Computed values

Q: What does RPBE give for Sc<sub>4</sub>Ge<sub>3</sub>(100) surface (space group No. 220)?
A: The adsorption energy of whole CH4 in RPBE is -0.16 eV.